Calculated properties

LaNi2SbAs(100) (space group P4/nmm) by RPBE => adsorption energy of H by RPBE -0.468 eV, adsorption energy of CO by RPBE -1.51 eV, adsorption energy of H less that of CO by RPBE 1.04 eV